Relaxed structures from a DFT study of NF3 adsorbed on Ge(100)-(2×1), with one OH and one H on each dimer, and every OH on the same side of the row

They can include metastable forms and reference structures, such as a clean host or a free molecule. Learned potentials proposed many of the starting structures, and made any amorphous part.

A slab (F3Ge56H24NO4), relaxed in r2SCAN+rVV10 with the first 32 atoms held:
88
Lattice="11.3135 0 0 0 11.3135 0 0 0 28" pbc="T T F"
H 3.679 0.85 5.012
H 9.329 0.845 5
H 4.81 1.982 5.005
H 10.466 1.981 5.005
H 0.845 3.673 5
H 6.507 3.678 5.011
H 1.98 4.81 5.005
H 7.639 4.811 5.005
H 3.673 6.502 5
H 9.335 6.507 5.012
H 4.809 7.638 5.005
H 10.467 7.639 5.005
H 0.85 9.335 5.012
H 6.502 9.33 5
H 1.982 10.467 5.005
H 7.637 10.466 5.005
Ge 2.828 0 5.94
Ge 8.485 0 5.94
Ge 0 2.828 5.94
Ge 5.657 2.828 5.94
Ge 2.828 5.657 5.94
Ge 8.485 5.657 5.94
Ge 0 8.485 5.94
Ge 5.657 8.485 5.94
Ge 1.414 1.414 7.354
Ge 7.071 1.414 7.354
Ge 4.243 4.243 7.354
Ge 9.899 4.243 7.354
Ge 1.414 7.071 7.354
Ge 7.071 7.071 7.354
Ge 4.243 9.899 7.354
Ge 9.899 9.899 7.354
Ge 11.292 0.019 8.76
Ge 8.5 2.806 8.76
Ge 2.809 2.851 8.76
Ge 0.025 5.641 8.76
Ge 5.635 5.677 8.761
Ge 2.845 8.46 8.76
Ge 8.466 8.506 8.76
Ge 5.681 11.298 8.76
Ge 4.253 1.426 10.091
Ge 7.064 4.238 10.095
Ge 9.909 7.081 10.093
Ge 1.409 9.893 10.091
Ge 9.893 1.41 10.247
Ge 1.421 4.249 10.25
Ge 7.072 9.9 10.248
Ge 4.234 7.062 10.251
Ge 8.508 5.64 11.437
Ge 2.854 11.294 11.431
Ge 5.65 2.84 11.488
Ge 11.312 8.493 11.484
Ge -0.001 2.831 11.685
Ge 2.827 5.655 11.731
Ge 5.651 8.482 11.689
Ge 8.483 11.311 11.714
Ge 1.501 1.336 12.939
Ge 6.995 1.482 13.015
Ge 9.84 4.312 13.006
Ge 7.154 6.993 12.951
Ge 1.336 7.146 13.03
Ge 9.961 9.837 13.047
Ge 4.177 9.965 13.005
Ge 4.307 4.177 13.068
Ge 6.25 5.136 14.242
Ge 9.002 7.931 14.25
Ge 0.574 10.808 14.229
Ge 5.145 0.501 14.274
Ge 3.346 2.256 14.252
Ge 7.991 3.329 14.265
Ge 10.791 6.168 14.282
Ge 2.32 9.005 14.274
H 5.505 0.129 15.721
H 8.354 2.983 15.718
H 11.135 5.796 15.731
H 2.685 8.676 15.728
F 2.789 5.707 15.757
O 0.308 0.201 15.871
O 2.838 2.676 15.924
O 6.023 5.817 15.901
O 8.517 8.413 15.911
H 2.135 2.079 16.214
H 7.839 7.811 16.245
H 5.709 5.151 16.523
H 11.147 10.914 16.456
N 3.214 5.394 17.042
F 2.043 4.992 17.635
F 3.383 6.654 17.59

A slab (F3Ge56H24NO4), relaxed in r2SCAN+rVV10 with the first 32 atoms held:
88
Lattice="11.3135 0 0 0 11.3135 0 0 0 28" pbc="T T F"
H 3.679 0.85 5.012
H 9.329 0.845 5
H 4.81 1.982 5.005
H 10.466 1.981 5.005
H 0.845 3.673 5
H 6.507 3.678 5.011
H 1.98 4.81 5.005
H 7.639 4.811 5.005
H 3.673 6.502 5
H 9.335 6.507 5.012
H 4.809 7.638 5.005
H 10.467 7.639 5.005
H 0.85 9.335 5.012
H 6.502 9.33 5
H 1.982 10.467 5.005
H 7.637 10.466 5.005
Ge 2.828 0 5.94
Ge 8.485 0 5.94
Ge 0 2.828 5.94
Ge 5.657 2.828 5.94
Ge 2.828 5.657 5.94
Ge 8.485 5.657 5.94
Ge 0 8.485 5.94
Ge 5.657 8.485 5.94
Ge 1.414 1.414 7.354
Ge 7.071 1.414 7.354
Ge 4.243 4.243 7.354
Ge 9.899 4.243 7.354
Ge 1.414 7.071 7.354
Ge 7.071 7.071 7.354
Ge 4.243 9.899 7.354
Ge 9.899 9.899 7.354
Ge 11.29 0.02 8.761
Ge 8.499 2.804 8.76
Ge 2.809 2.851 8.761
Ge 0.026 5.641 8.759
Ge 5.635 5.676 8.761
Ge 2.844 8.46 8.759
Ge 8.465 8.508 8.76
Ge 5.681 11.3 8.76
Ge 4.255 1.428 10.094
Ge 7.063 4.236 10.094
Ge 9.911 7.083 10.089
Ge 1.407 9.892 10.09
Ge 9.89 1.408 10.249
Ge 1.419 4.247 10.25
Ge 4.234 7.063 10.25
Ge 7.074 9.905 10.249
Ge 8.514 5.636 11.428
Ge 2.855 11.291 11.427
Ge 5.649 2.843 11.495
Ge 11.307 8.496 11.487
Ge 8.48 0.001 11.723
Ge 11.309 2.829 11.686
Ge 2.826 5.655 11.726
Ge 5.653 8.484 11.685
Ge 1.501 1.331 12.931
Ge 7.16 6.989 12.932
Ge 6.993 1.489 13.028
Ge 9.835 4.31 13.007
Ge 1.335 7.144 13.023
Ge 4.178 9.964 13.004
Ge 4.302 4.181 13.074
Ge 9.958 9.835 13.059
Ge 6.241 5.157 14.243
Ge 0.579 10.806 14.232
Ge 5.137 0.503 14.279
Ge 3.333 2.26 14.254
Ge 7.983 3.343 14.277
Ge 10.794 6.165 14.28
Ge 8.994 7.922 14.252
Ge 2.324 8.997 14.272
H 5.501 0.104 15.718
H 8.367 2.995 15.723
H 11.154 5.79 15.725
H 2.692 8.651 15.724
O 0.327 0.215 15.87
O 2.786 2.698 15.909
O 6.012 5.911 15.867
O 8.479 8.375 15.91
H 2.076 2.102 16.186
H 7.781 7.777 16.21
H 5.557 5.335 16.491
H 11.174 10.935 16.468
N 5.375 2.602 17.33
F 6.625 2.481 17.911
F 4.939 3.811 17.874
F 4.647 1.696 18.049

A slab (F3Ge56H24NO4), relaxed in r2SCAN+rVV10 with the first 32 atoms held:
88
Lattice="11.3135 0 0 0 11.3135 0 0 0 28" pbc="T T F"
H 3.679 0.85 5.012
H 9.329 0.845 5
H 4.81 1.982 5.005
H 10.466 1.981 5.005
H 0.845 3.673 5
H 6.507 3.678 5.011
H 1.98 4.81 5.005
H 7.639 4.811 5.005
H 3.673 6.502 5
H 9.335 6.507 5.012
H 4.809 7.638 5.005
H 10.467 7.639 5.005
H 0.85 9.335 5.012
H 6.502 9.33 5
H 1.982 10.467 5.005
H 7.637 10.466 5.005
Ge 2.828 0 5.94
Ge 8.485 0 5.94
Ge 0 2.828 5.94
Ge 5.657 2.828 5.94
Ge 2.828 5.657 5.94
Ge 8.485 5.657 5.94
Ge 0 8.485 5.94
Ge 5.657 8.485 5.94
Ge 1.414 1.414 7.354
Ge 7.071 1.414 7.354
Ge 4.243 4.243 7.354
Ge 9.899 4.243 7.354
Ge 1.414 7.071 7.354
Ge 7.071 7.071 7.354
Ge 4.243 9.899 7.354
Ge 9.899 9.899 7.354
Ge 11.291 0.02 8.76
Ge 8.5 2.807 8.76
Ge 2.808 2.852 8.76
Ge 0.024 5.641 8.76
Ge 5.634 5.677 8.761
Ge 2.845 8.46 8.76
Ge 8.465 8.507 8.76
Ge 5.68 11.297 8.76
Ge 4.252 1.426 10.091
Ge 7.065 4.239 10.095
Ge 9.908 7.08 10.092
Ge 1.41 9.894 10.09
Ge 9.893 1.411 10.247
Ge 7.071 9.9 10.248
Ge 1.42 4.249 10.25
Ge 4.234 7.063 10.251
Ge 8.505 5.643 11.44
Ge 2.851 11.297 11.434
Ge 5.651 2.839 11.485
Ge -0.001 8.492 11.481
Ge 8.482 -0.001 11.712
Ge 11.312 2.831 11.687
Ge 2.826 5.656 11.729
Ge 5.651 8.483 11.691
Ge 1.499 1.338 12.945
Ge 6.995 1.482 13.015
Ge 9.838 4.313 13.007
Ge 7.152 6.994 12.958
Ge 1.336 7.146 13.029
Ge 9.961 9.837 13.041
Ge 4.175 9.966 13.006
Ge 4.308 4.177 13.063
Ge 6.245 5.135 14.244
Ge 9.004 7.935 14.249
Ge 0.569 10.807 14.231
Ge 5.144 0.502 14.274
Ge 3.349 2.259 14.251
Ge 7.989 3.33 14.266
Ge 10.79 6.169 14.281
Ge 2.318 9.007 14.273
H 5.504 0.131 15.721
H 8.352 2.981 15.719
F 2.78 5.716 15.739
H 11.134 5.798 15.73
H 2.682 8.679 15.728
O 0.287 0.188 15.874
O 2.854 2.696 15.924
O 6 5.806 15.904
O 8.531 8.43 15.91
H 2.159 2.1 16.231
H 7.862 7.827 16.26
H 11.11 10.901 16.446
H 5.665 5.141 16.515
N 3.188 5.42 17.035
F 2.011 5.01 17.611
F 3.332 6.688 17.572

A slab (F3Ge56H24NO4), relaxed in r2SCAN+rVV10 with the first 32 atoms held:
88
Lattice="11.3135 0 0 0 11.3135 0 0 0 28" pbc="T T F"
H 3.679 0.85 5.012
H 9.329 0.845 5
H 4.81 1.982 5.005
H 10.466 1.981 5.005
H 0.845 3.673 5
H 6.507 3.678 5.011
H 1.98 4.81 5.005
H 7.639 4.811 5.005
H 3.673 6.502 5
H 9.335 6.507 5.012
H 4.809 7.638 5.005
H 10.467 7.639 5.005
H 0.85 9.335 5.012
H 6.502 9.33 5
H 1.982 10.467 5.005
H 7.637 10.466 5.005
Ge 2.828 0 5.94
Ge 8.485 0 5.94
Ge 0 2.828 5.94
Ge 5.657 2.828 5.94
Ge 2.828 5.657 5.94
Ge 8.485 5.657 5.94
Ge 0 8.485 5.94
Ge 5.657 8.485 5.94
Ge 1.414 1.414 7.354
Ge 7.071 1.414 7.354
Ge 4.243 4.243 7.354
Ge 9.899 4.243 7.354
Ge 1.414 7.071 7.354
Ge 7.071 7.071 7.354
Ge 4.243 9.899 7.354
Ge 9.899 9.899 7.354
Ge 5.666 0.003 8.756
Ge 11.297 0.019 8.756
Ge 8.502 2.812 8.762
Ge 2.818 2.851 8.765
Ge 0.009 5.644 8.764
Ge 5.629 5.682 8.768
Ge 2.856 8.456 8.76
Ge 8.471 8.48 8.751
Ge 4.268 1.451 10.131
Ge 7.066 4.248 10.101
Ge 9.879 7.05 10.129
Ge 1.422 9.895 10.078
Ge 9.902 1.417 10.237
Ge 1.426 4.261 10.231
Ge 7.048 9.873 10.179
Ge 4.234 7.061 10.272
Ge 0.021 8.467 11.448
Ge 2.843 11.312 11.439
Ge 5.705 2.86 11.541
Ge 8.447 5.63 11.524
Ge 8.483 11.241 11.604
Ge 0.015 2.852 11.671
Ge 2.822 5.64 11.74
Ge 5.651 8.515 11.685
Ge 7.015 1.336 12.944
Ge 9.989 9.844 12.946
Ge 1.504 1.367 12.951
Ge 9.865 4.314 13.026
Ge 1.335 7.144 13.03
Ge 7.161 7.09 13.015
Ge 4.147 9.969 13.008
Ge 4.309 4.167 13.091
Ge 0.53 10.831 14.188
Ge 5.145 0.481 14.279
Ge 3.358 2.257 14.288
Ge 8.399 2.805 14.273
Ge 10.794 6.189 14.304
Ge 9.066 8.015 14.251
Ge 2.27 9.031 14.263
Ge 5.583 5.825 14.382
O 4.186 6.902 14.758
F 7.012 3.774 14.871
H 4.384 7.435 15.537
H 9.007 2.246 15.568
H 5.546 0.105 15.713
O 0.115 0.153 15.824
H 11.155 5.827 15.751
H 2.558 8.782 15.752
O 2.849 2.705 15.943
O 8.737 8.709 15.873
F 7.715 5.896 16.131
H 2.153 2.115 16.259
N 6.307 5.747 16.286
H 10.844 10.864 16.299
H 8.268 8.077 16.431
F 5.98 7.061 16.765

A slab (F3Ge56H24NO4), relaxed in r2SCAN+rVV10 with the first 32 atoms held:
88
Lattice="11.3135 0 0 0 11.3135 0 0 0 28" pbc="T T F"
H 3.679 0.85 5.012
H 9.329 0.845 5
H 4.81 1.982 5.005
H 10.466 1.981 5.005
H 0.845 3.673 5
H 6.507 3.678 5.011
H 1.98 4.81 5.005
H 7.639 4.811 5.005
H 3.673 6.502 5
H 9.335 6.507 5.012
H 4.809 7.638 5.005
H 10.467 7.639 5.005
H 0.85 9.335 5.012
H 6.502 9.33 5
H 1.982 10.467 5.005
H 7.637 10.466 5.005
Ge 2.828 0 5.94
Ge 8.485 0 5.94
Ge 0 2.828 5.94
Ge 5.657 2.828 5.94
Ge 2.828 5.657 5.94
Ge 8.485 5.657 5.94
Ge 0 8.485 5.94
Ge 5.657 8.485 5.94
Ge 1.414 1.414 7.354
Ge 7.071 1.414 7.354
Ge 4.243 4.243 7.354
Ge 9.899 4.243 7.354
Ge 1.414 7.071 7.354
Ge 7.071 7.071 7.354
Ge 4.243 9.899 7.354
Ge 9.899 9.899 7.354
Ge 11.295 0.016 8.756
Ge 2.826 2.849 8.754
Ge 8.501 2.806 8.763
Ge 0.005 5.651 8.763
Ge 5.628 5.684 8.767
Ge 2.853 8.454 8.765
Ge 8.467 8.489 8.756
Ge 5.672 11.312 8.758
Ge 4.27 1.448 10.122
Ge 7.06 4.242 10.097
Ge 9.872 7.058 10.133
Ge 1.413 9.89 10.084
Ge 9.896 1.405 10.239
Ge 1.444 4.269 10.204
Ge 7.052 9.879 10.202
Ge 4.242 7.065 10.276
Ge 2.856 11.301 11.424
Ge 5.681 2.874 11.54
Ge 8.449 5.615 11.515
Ge 11.306 8.486 11.469
Ge 0.05 2.841 11.617
Ge 2.818 5.646 11.732
Ge 5.664 8.505 11.704
Ge 8.467 11.259 11.651
Ge 1.5 1.348 12.913
Ge 6.989 1.39 12.975
Ge 9.925 4.303 12.959
Ge 7.157 7.042 13.03
Ge 1.337 7.157 13.016
Ge 9.957 9.839 13.013
Ge 4.161 9.977 13.008
Ge 4.271 4.154 13.1
Ge 8.548 2.762 14.231
Ge 2.28 9.038 14.249
Ge 0.543 10.837 14.191
Ge 5.131 0.494 14.3
Ge 3.317 2.239 14.287
Ge 10.823 6.157 14.285
Ge 9.059 7.947 14.276
Ge 5.531 5.825 14.395
O 4.207 7.064 14.538
N 7.342 4.025 15.138
H 9.259 2.056 15.394
H 4.12 7.243 15.482
H 5.526 0.109 15.731
H 11.184 5.764 15.724
H 2.547 8.787 15.742
O 0.251 0.241 15.825
O 2.745 2.654 15.928
O 8.675 8.506 15.938
F 6.61 3.231 16.047
F 8.213 4.759 15.991
F 5.777 5.833 16.135
H 2.032 2.056 16.19
H 8.223 7.819 16.443
H 11.109 10.946 16.417
